Calculations on Mo substituting for Al at the Σ11 (113)[1-10] symmetric tilt grain boundary in L12 Al3Sc (one solute atom per 1.11 nm²) with r2SCAN (remark: not checked against measurements) yield a segregation energy from a substitutional site in bulk Al3Sc (negative if bound) (most stable site) of -0.15 eV.

With PBEsol, we obtain for Mn substituting for Sc at the Al₃Sc(111)/Ta-terminated WC-type TaN(0001) coincidence interface (one impurity atom per 0.87 nm², near-coincidence match of 1:4 surface cells, in-plane rotation 0°, misfit accommodated by straining TaN -1.6% and -1.6%) (remark: not checked against measurements; an idealized interface, with no sites tried inside the TaN) a segregation energy from a substitutional site in bulk Al3Sc (negative if bound) (most stable site) of -0.63 eV.